Formula; Theory; Remark; Minimum migration barrier over directions, relative to the bulk value [eV]; Migration barrier in the easiest direction minus the bulk's, plus the segregation energy [eV]
diffusion of the pair of substitutional Ti and a vacancy on Al sites along the Σ5 (310)[001] symmetric tilt grain boundary in L12 Al3Sc; r2SCAN; "not checked against measurements; not relaxed in its magnetic state"; 0.69; -1.64